First-principles data

Hf6AlGaN (space group P3m1, #156)
functional: PET-OMat-S (machine-learned potential)
lowest optical phonon at the zone centre (negative if imaginary): 62.46 cm⁻¹

Co2CuSn (space group Fm-3m, #225)
functional: SevenNet-0 (machine-learned potential)
lowest optical phonon at the zone centre (negative if imaginary): 134.0 cm⁻¹

MgZnGa (space group I4mm)
functional: WC
lowest optical phonon at the zone centre (negative if imaginary): 132.8 cm⁻¹

Sr4SbPBr2 (space group P21/m)
functional: PET-OMat-S (machine-learned potential)
lowest optical phonon at the zone centre (negative if imaginary): 26.74 cm⁻¹

PbH3BrClF (space group Pnma, #62)
functional: rVV10
lowest optical phonon at the zone centre (negative if imaginary): 15.44 cm⁻¹

C8O4Te2 (space group Pnnm, #58), +2% equibiaxial strain in (001)
functional: HSE06+D3
lowest optical phonon at the zone centre (negative if imaginary): 20.56 cm⁻¹

AlGa (space group R-3m, #166), -1% equibiaxial strain in (0001)
functional: LDA
remark: doubtful: the k-mesh, or the interpolation on it, may be too coarse
lowest optical phonon at the zone centre (negative if imaginary): 87.44 cm⁻¹

KCdInCl6 (space group P312, #149)
functional: r²SCAN
lowest optical phonon at the zone centre (negative if imaginary): 50.91 cm⁻¹

Ni2AgAl4 (space group R-3m, #166)
functional: EAM (force field)
lowest optical phonon at the zone centre (negative if imaginary): 86.40 cm⁻¹

TaNbPd3 (space group P4mm, #99)
functional: PET-OMat-S (machine-learned potential)
lowest optical phonon at the zone centre (negative if imaginary): 56.09 cm⁻¹

YScSi (space group I4/mmm)
functional: PET-OMat-S (machine-learned potential)
lowest optical phonon at the zone centre (negative if imaginary): 112.2 cm⁻¹

ScMn2Ga4 (space group I4/mmm, #139)
functional: PBEsol
lowest optical phonon at the zone centre (negative if imaginary): 94.37 cm⁻¹